{"compound": "BaPbW2O8 (barium lead tungsten oxide)", "space_group": "I-4m2, #119", "method": "r2SCAN meta-GGA", "r2SCAN-calculated ε_inf": 3.36}
{"compound": "YAlSi (yttrium aluminum silicide)", "space_group": "Cmcm, #63", "method": "DFT (PBE)", "net magnetization [μ_B/atom]": 0.00}
{"compound": "Li2ZnO2 (lithium zinc oxide)", "space_group": "P-3m1, #164", "method": "r2SCAN meta-GGA", "formation enthalpy [eV per atom]": -1.81}
{"compound": "KBa4Bi3O", "space_group": "I4/mcm", "system": "temperature: 300", "method": "Boltzmann equation in PET-MAD, on a structure that the potential relaxed and DFT didn't", "coherence fraction κC/κL at room temperature (MLIP, BTE) [%]": 8, "4-phonon scattering normalised by total scattering for heat-transporting modes at room temperature (phonon Boltzmann equation, MLFF) [%]": 17, "cutoff MFP giving half of the total lattice thermal conductivity at room temperature by the BTE with a machine-learned force field [nm]": 25.3}
{"compound": "AgPbO2 (silver lead oxide)", "space_group": "R-3m, #166", "method": "r2SCAN meta-GGA", "formation enthalpy [eV per atom]": -0.57}
{"compound": "Na2Pb2O3 (sodium lead oxide)", "space_group": "C2/m, #12", "method": "G0W0 with spin-orbit coupling", "calculated band gap [eV]": 3.86}
{"compound": "ScCuBe2 intermetallic", "space_group": "R-3m, #166", "method": "r2SCAN with the coupling to phonons", "γ (r2SCAN) [mJ/(mol K²)]": 6.05}
{"compound": "KB2F7", "space_group": "C2, #5", "method": "r2SCAN meta-GGA", "εs": 4.3}
{"compound": "Bi2TeS2", "space_group": "R3m, #160", "method": "r2SCAN meta-GGA", "remark": "without LO-TO splitting", "ω_max(Γ) [cm⁻¹]": 240}
{"compound": "BiCuHgS3", "space_group": "R3m", "method": "r2SCAN with spin-orbit coupling", "uniaxial spin fraction at the CB edge (r2SCAN) [%]": 50, "r2SCAN spin splitting at the conduction band minimum [meV]": 116, "VBM spin splitting (r2SCAN) [meV]": 47, "r²SCAN conduction-band-edge Rashba constant [eV Å]": 2.22, "valley splitting at the valence band maximum (r2SCAN) [meV]": 0.000}
{"compound": "AgI3 (silver iodide)", "space_group": "Immm, #71", "method": "r2SCAN+rVV10", "net magnetization [μ_B/atom]": 0.00}
{"compound": "KGeSiH", "space_group": "P3m1", "method": "r2SCAN with independent particles and r2SCAN's gap", "ion-clamped dielectric constant within the independent-particle approximation (IPA)": 8.44, "difference in optical absorption threshold between polarizations [eV]": 0.86}